harmonic transition-state theory on RPBE//rev-vdW-DF2 gives the decomposition of surface-bound AlH3Br to surface-bound AlH3 and bromine adatom on Mo(110) (remark: no saddle, as the path falls straight to the products; further bonds break past the saddle) a log10 of the backward rate constant in site⁻¹ s⁻¹ at 300 °C and unit coverages of 9.2. r2SCAN+rVV10 gives ferroelectric t-BaTiO3(001) (P4mm) between (001)-oriented aluminum plates with no voltage across them (17 cation planes thick, ending in BaO, fcc Al strained to fit the film, abrupt single-domain model, at the interface that the polarization points away from) (remark: not checked against measurements; an electrode reconstructed) a N_contacts/A for O(film)–Al(electrode) of 6.4 per nm², a minimum distance between O in the film and Al in the electrode of 1.78 Å, an average contact length d_avg from oxygen in the film to aluminum in the electrode of 1.78 Å, a N_contacts/A for Ba(film)–Al(electrode) of 31.8 per nm², a minimum distance between Ba in the film and Al in the electrode of 3.31 Å and an average contact length d_avg from barium in the film to aluminum in the electrode of 3.56 Å. HSE06 gives H interstitial in 2:3:1 (In:Ga:Zn) amorphous In-Ga-Zn oxide (Fermi level at the conduction band minimum, against ½H2) (remark: a learned potential made the glass; not checked against measurements) a std. dev. over samples of E_f at the most stable site, charge +1 of 0.18 eV and a std. dev. over samples of E_form at the lowest-energy site (charge -1, hydride sites only at charge -1) of 0.19 eV. r2SCAN predicts that an O atom (bonded to 2 In and 1 Ga; 3.29 Å from the defect) at an O vacancy (charge 0; the missing O was bonded to 3 In and 1 Ga; nearest metals Ga at 1.4 Å, In at 1.8 Å, In at 2.3 Å, In at 2.9 Å and Ga at 3.7 Å) in amorphous In-Ga-Zn oxide (In:Ga:Zn = 3:2:1) (remark: such values missed their lab check; a learned potential made the glass; the structure isn't a minimum in HSE06) has a ¹⁷O quadrupole coupling constant (C_Q) of 5.61 MHz and an EFG tensor asymmetry of 0.72. r2SCAN on r2SCAN+rVV10 geometries predicts that a Si atom (bonded to 2 H and 2 Cl, and to O of the surface) of intact adsorbed SiH2Cl2 on non-crystalline InGaZnO4 carrying 6.9 OH per nm² of surface (coverage 0.86 per nm²) (remark: one small patch, and a learned potential made the glass; the surface is metastable, as it has a lower form; at best metastable, as a reacted form is lower) has a ground-state Bader charge of Si of 2.78 e, a Bader charge on Si in the core-hole state, including the charge of the hole of 2.09 e and a change in adsorbate Bader electron population from the ground state to the core-hole state (overestimates electron transfer) of 0.26. r2SCAN predicts that polar orthorhombic (Pca21) ZrO2 with Pr on 6.25% of the cation sites and compensating vacancies on 1.56% of the O sites (stress-free, one quasi-random Zr30Pr2O63 cell) (remark: not checked against measurements) has an average high-frequency dielectric constant ε_∞ of 4.98. B3LYP-D4/C-PCM gives the second TS along the Si-N cleavage path for the reaction of H3PO4 with the silicon nitride model cluster Si(OH)F2-NHSiH3 (solvent: water) (3 further explicit waters, etchant at 1 mol/L, associative path; at this point: H transfer) an interatomic distance r(Si-N) for the bond to the departing group of 1.782 Å and an imaginary frequency magnitude of 528 cm⁻¹. r2SCAN+rVV10 predicts that tetragonal (P42/nmc) ZrO2 with La on 12.5% of the cation sites, Ge on 6.25% of the cation sites and compensating vacancies on 3.12% of the O sites (stress-free, one quasi-random Zr26La4Ge2O62 cell) (remark: the tetragonal cell is distorted, and is tetragonal only on average) has an average effective coordination number of La of 7.6, an average bond length of La of 2.435 Å, an average effective coordination number of Zr of 6.6, an average bond length of Zr of 2.151 Å, an average effective coordination number of Ge of 4.0 and an average bond length of Ge of 1.786 Å.